Simulation summary

Formula	Space group	Method	Result
Hf4RhGa3	Pmm2	r²SCAN	DOS at the Fermi level (SOC included) 0.52 per eV per atom
K2TaF6	P42/mnm	r2SCAN shifted to the HSE06 gap	calculated optical absorption onset relative to Eg 4.61 eV; photon energy at which the direct absorption coefficient reaches 10 μm⁻¹ 8.87 eV; direct contribution to the absorption coefficient at 589 nm 0.041 per μm; ideal solar cell efficiency for a 0.5 μm thick absorber with direct absorption only 1.1 %
Rb3AuBrCl	P21/m	r2SCAN+rVV10	energy above the hull (EAH) 92 meV atom⁻¹; E_coh per atom 2.93 eV/atom; crystal density 4.08 g/cm³; SOC-corrected formation energy -1.393 eV/atom
monoclinic cerium orthotantalate	P21/c	HSE06	maximum absolute local magnetic moment on Ce (atomic-sphere integration) 0.94 μB
Cu3ReCl2F6	C2/m	r2SCAN+rVV10	resistivity–mean free path product along the worst axis 204 ×10⁻¹⁶ Ω m²; transport spin polarization Pt 100 %
NbW3S8	Pmm2	r2SCAN+rVV10	interband part of Im ε(ω) at a photon energy of 0.5 eV 7.2; interband part of Im ε(ω) at a photon energy of 0.75 eV 5.8; interband part of Im ε(ω) at a photon energy of 1 eV 1.3; interband part of Im ε(ω) at a photon energy of 1.25 eV 0.61; interband part of Im ε(ω) at a photon energy of 1.5 eV 0.30; interband part of Im ε(ω) at a photon energy of 2 eV 3.0
C11H13NO4	P-1	HSE06	calculated bandgap 3.89 eV
TiMnCu4Al2	P4/mmm	r²SCAN	shear modulus G 59.5 GPa; Young modulus 156 GPa; Poisson's ratio (μ) 0.31; crystal density 6.46 g/cm³; incompressibility K 138 GPa; universal anisotropy index A^U 3.0